Computed values

the gas-phase dissociative electron attachment e⁻ + GaMe2(NEt2) → GaMe(NEt2) + CH3⁻ was studied in B2GP-PLYP-D3(BJ)//ωB97X-D3(BJ) (remark: not checked against measurements), where its 0 K thermochemical limit for the reaction equals 3.28 eV. Within r2SCAN on r2SCAN+rVV10 geometries, a surface Mo atom (bonded to O and 10 Mo, and to Cl of the adsorbate; 1.1 Å below the adsorbate-free surface's top heavy atom) beside reacted HCl (split into Cl (on Mo) and H (on Mo)) on 0.5 ML O(3-fold hollow)/Mo(110)-(2×1) (coverage 0.89 per nm²) (remark: other products may be lower) is found to have an initial-state Bader charge of Mo (no core hole) of 0.48 e and a Bader atomic charge q(Mo) in the core-hole final state, hole charge counted of 0.04 e. the gas-phase reaction Ge2H6 + HF → GeH2(GeH3)F + H2 was studied in PBE0-D3(BJ), where its magnitude of the imaginary vibrational frequency at the first-order saddle point equals 1115 1/cm, its transition-state F-H bond length (bond being broken) equals 1.285 angstrom, its transition-state Ge-H bond length (bond being broken) equals 1.861 angstrom, its transition-state H-H bond length (bond being formed) equals 0.913 angstrom and its TS Ge-F bond distance (bond being made) equals 2.101 angstrom. Within DLPNO-CCSD(T)/CBS//B3LYP-D4 plus ωB97M-V/SMD solvation, silicon–carbon bond rupture by HF together with a second HF in water for the Si(OH)3–CH3 cluster representing a low-k organosilicate (3 further explicit waters, etchant at 1 mol/L, its parts already together, associative path) (remark: this method missed its lab check; the change with temperature is unreliable) is found to have a log10(k_Eyring/s⁻¹) per bond at 80 °C with 1 mol/L pre-associated etchant of -15.4. Bis(acetylacetonato)dicarbonylruthenium adsorbed on amorphous SiO2 with 4.1 OH per nm² (1.45 nm² cell) was studied in transition-state theory on r2SCAN+rVV10 (remark: not checked against measurements; one patch of a glass that a learned potential made; the slab has a lower form), where its Arrhenius activation energy of molecular desorption at 250 °C equals 1.24 eV, its log₁₀ of the Arrhenius prefactor for desorption of the intact molecule, in s⁻¹, at 250 °C equals 20.5, its log10(k_des/s⁻¹) for molecular desorption at 150 °C equals 5.7, its log10(k_des/s⁻¹) for molecular desorption at 250 °C equals 8.6, its log10(k_des/s⁻¹) for molecular desorption at 350 °C equals 10.5 and its log10(k_des/s⁻¹) for molecular desorption at 450 °C equals 11.8. tetragonal (P42/nmc) Hf0.5Zr0.5O2 with Ti on 12.5% of the cation sites (clamped to the polar phase's (001) plane at +2% biaxial strain, in its own lowest orientation, one quasi-random Hf14Zr14Ti4O64 cell) was studied in r2SCAN+rVV10 (remark: not checked against measurements; the tetragonal cell is distorted, and is tetragonal only on average), where its shortest lattice parameter of the pseudocubic cell equals 5.006 angstrom, its intermediate pseudo-cubic cell parameter equals 5.096 angstrom and its maximum pseudocubic lattice parameter equals 5.340 angstrom. V_O near the a-Al2O3/a-In3GaZn2O8 interface (1.3 Å into the amorphous Al2O3 from interface 1, total charge +2, reaction: H in the O vacancy + H on a nearby anion → the vacancy + H2) was studied in r2SCAN (remark: one path at one site in one model; an end point may not be fully relaxed; may include a change elsewhere in the stack; the path dips below its start; only H's modes are counted, with one too many at the saddle; not checked against measurements), where its zero-point vibrational energy (ZPVE) correction to the forward barrier height, with H equals -0.107 eV, its zero-point energy correction to the forward activation energy, with deuterium equals -0.076 eV, its zero-point shift of the backward barrier, protium equals -0.025 eV, its ZPVE correction to the reverse reaction barrier with D equals -0.017 eV, its ΔZPE of reaction for H equals -0.083 eV and its ZPE correction to ΔE_rxn with D in place of H equals -0.059 eV. In the lab, Rh (Fm-3m) shows a work function of 4.9 eV (polycrystal, Richardson fit with A = 100, thermionic emission). Within r2SCAN+rVV10 on rescaled PBEsol geometries, the (5 5 7) surface plane of rhodium metal in #225 (unreconstructed, vicinal to (111)) (remark: not checked against measurements; run without spin, though a magnetic state lies lower) is found to have a workfunction of 5.06 eV. A Ga atom (with a share of the trapped electrons; neighbours O at 1.83, 1.88 and 1.95 Å; nearest metal Ga at 2.87 Å; 1.61 Å from the defect) at an O vacancy (charge 0; the missing O was bonded to 2 Ga and 1 Zn; nearest metals Ga at 1.6 Å, Ga at 1.7 Å, Zn at 1.8 Å, Ga at 3.7 Å and Zn at 3.9 Å) in a-In–Ga–Zn–O with cation ratio In:Ga:Zn = 1:3:2 was studied in r2SCAN (remark: a learned potential made the glass), where its change in s-orbital occupation in the atomic sphere relative to the same atom in the defect-free structure equals 0.06. the surface of amorphous HfO2, initially clean, with HCl adsorbed at an areal density of 5.0 nm⁻² (1.20 nm² cell) was studied in r2SCAN+rVV10 (remark: a rebuilt layer, which a real surface needn't reach; from a provisional projection; one patch of a glass that a learned potential made), where its average Hf-O back-bond ICOHP before surface modification (bonds that stay intact, surface Hf that receives 1 added Cl) equals -5.31 eV and its final-state average ICOHP of the unbroken back bonds to O of surface Hf atoms having 1 added Cl neighbours equals -4.49 eV. cubic In2O3 (space group Ia-3) in which H replaces 2.08% of the O atoms (9.5×10²⁰ cm⁻³) (periodic array of neutral dopants, at the undoped r2SCAN lattice) was studied in r2SCAN (remark: not checked against measurements), where its SOC-induced change in EF − E_CBM (undoped host, rigid-band approximation, same electron concentration) equals -0.001 eV. Within RPBE, N at the Mo(110)/TiN(111) coincidence interface with Ti-terminated TiN (one solute atom per 0.98 nm², matched at 14:13 surface cells, rotated by 0.8°, TiN strained by 0.2% and -2.7%) (remark: not checked against measurements; an idealized interface, with no sites tried inside the TiN) is found to have an E_seg at the most stable segregation site, relative to an interstitial site in bulk Mo (negative if bound) of -2.59 eV. Within HSE06, a regular Al-O bond near the interface of amorphous Al2O3 on amorphous InGa3Zn2O8 (0.8 Å into the amorphous Al2O3 from interface 2, total charge 0, reaction: Al-O + H2 → Al-H + H-O) (remark: one path at one site in one model; not checked against measurements) is found to have an activation energy of the forward reaction of 0.31 eV, a reverse energy barrier of 0.19 eV and an energy of reaction (final minus initial state) of 0.12 eV. Ru2Si in #62 (r2SCAN structure, axes b < a < c) was studied in r2SCAN + Boltzmann transport with a constant mean free path (remark: this method missed its lab check; a component's sign depends on the scattering that is assumed), where its ordinary RH (B ∥ a, B → 0, 295 K) equals 1.80 ×10⁻¹⁰ m³/C, its ordinary Hall coefficient for B ∥ b and ωcτ ≪ 1 at 295 K (RH < 0 for electrons) equals 1.50 ×10⁻¹⁰ m³/C, its low-field ordinary Hall coefficient RH at 295 K for B ∥ c equals -0.415 ×10⁻¹⁰ m³/C and its orientationally averaged weak-field ordinary Hall coefficient at 295 K equals 0.964 ×10⁻¹⁰ m³/C. gaseous SbCl3(PH3) (name: trichloro(phosphine)antimony) was studied in ωB97X-D3(BJ), where its length of the shortest bond between central Sb and ligand Cl equals 2.332 angstrom, its longest Sb(center)–Cl(ligand) distance equals 2.344 angstrom, its Sb–P distance equals 3.208 angstrom, its smallest Cl–Sb–Cl bond angle equals 95 degrees, its widest Cl–Sb–Cl angle equals 97 degrees and its smallest Cl–Sb–P valence angle equals 75 degrees. Within r2SCAN+rVV10, C2H2 adsorbed on monolayer MoS2 (freestanding) (coverage 0.72 per nm², intact) (remark: not checked against measurements) is found to have a ΔE_ads (negative means binding) of -0.16 eV.